Compound; Case; Functional; Remark; Reactive adsorption energy from the gas (negative if exothermic) [eV]
H2O2 adsorbed on hydroxylated bixbyite Y2O3(111), with 3.1 bridging OH per nm²; coverage 0.52 per nm², reacted: split into O2H (on Y) and H (on O), 1 O-H bond opened; HSE06-D3//r2SCAN+rVV10; "not checked against measurements; other products may be lower"; -2.13
thiophene adsorbed on bare Co(0001); coverage 1.19 per nm², reacted: its S on 2 Co, 1 of its C on 3 Co, 3 of its C on 1 Co, rearranged, and in the adsorbate 1 S-C bond opened; vdW-DF2; "the same calculation in r2SCAN+rVV10 missed its lab check; other products may be lower"; -0.87
MoF6 adsorbed on β-Si3N4(0001) with 6.0 NH2 and 6.0 NH per nm²; coverage 0.67 per nm², reacted: split into MoNH2F5 (with NH2 from the surface, unbound) and F (on Si), 1 Mo-F bond opened; r2SCAN+rVV10; "not checked against measurements; other products may be lower"; -1.50
H2S adsorbed on amorphous InGaZnO4 with 6.9 OH per nm²; coverage 0.86 per nm², reacted: split into SH (on Zn) and H (on O), 1 S-H bond opened; HSE06-D3//r2SCAN+rVV10; "not checked against measurements; one small patch, and a learned potential made the glass; the surface is metastable, as it has a lower form; other products may be lower"; -1.26
acetylacetone (enol) adsorbed on hydroxylated β-Ga2O3(010), with 5.8 terminal OH and 5.8 bridging OH per nm²; coverage 0.73 per nm², reacted: split into C5H7O2 (on Ga) and H (on O), 1 O-H bond opened; ωB97M-V//r2SCAN+rVV10; "not checked against measurements; other products may be lower"; -1.26
SF₄ adsorbed on Cl-terminated Si(100)-(2×1) with one Cl per dimer atom; coverage 0.85 per nm², reacted: split into SF2 (unbound) and 2 × F (on Si), 2 S-F bonds opened; ωB97M-V//r2SCAN+rVV10; "not checked against measurements; other products may be lower"; -3.03
AlMe3 adsorbed on bare Si0.5Ge0.5(100), with buckled dimers (p(2×2)); coverage 0.82 per nm², reacted: split into AlC2H6 (on Ge and Si) and CH3 (on Si), 1 Al-C bond opened; HSE06-D3//r2SCAN+rVV10; "the same calculation in r2SCAN+rVV10 missed its lab check; one random arrangement of the alloy; counts from the monomer, though the vapour can be largely dimers"; -2.54
ZnEt2 adsorbed on chlorinated rutile TiO2(110), with 2.6 terminal Cl and 2.6 bridging Cl per nm²; coverage 0.87 per nm², reacted: split into Zn (on Cl and O) and C4H10 (unbound), 2 Zn-C bonds opened and 1 C-C bond formed; RPBE-D3//r2SCAN+rVV10; "not checked against measurements; electrons probably enter the slab's conduction band, so it's sensitive to the cell and method; depends on the slab's thickness; other products may be lower"; -2.36